Calculated properties

[PET-MAD-S 1.6 (machine-learned potential)] SnK2As2 (Ibam) (remark: without LO-TO splitting): ω_max(Γ) = 230 1/cm
[HSE06] ordered Mg0.5Cd0.25Zn0.25Te (P-4m2): calculated E_g = 2.4 eV
[rev-vdW-DF2] ordered ZrPtSe2.5Te1.5 (P3m1), (0001) biaxial strain, ε = +1.2%: DOS near E_F (about ±0.4 eV) = 0.354 states/eV per atom, energy difference ΔE with respect to the unstrained lattice = 2.833 meV per atom, half-trace of the in-plane stress tensor (compression negative) = 1.498 GPa
[PBEsol] Ca3OTe2 (P-3m1): wavenumber of the lowest-lying optical phonon at the Brillouin zone centre (negative if imaginary) = -66.21 1/cm
[r2SCAN] CuKCsBrCl6 (P4_2/mmc): atomic volume = 30 A^3/atom
[r2SCAN] In4GeS3 (I4/mmm), pressurized to 2 GPa: relative volume change = -2.737 %
[BEEF-vdW] Cd3Ni4Ti (I4/mmm): DOS near E_F (about ±0.2 eV) = 0.622 states/eV per atom
[rSCAN] AgY2Mg (Amm2): DOS near E_F (about ±0.2 eV) = 1.249 states/eV per atom, avg. Fermi velocity v_F = 2.473 10⁵ m/s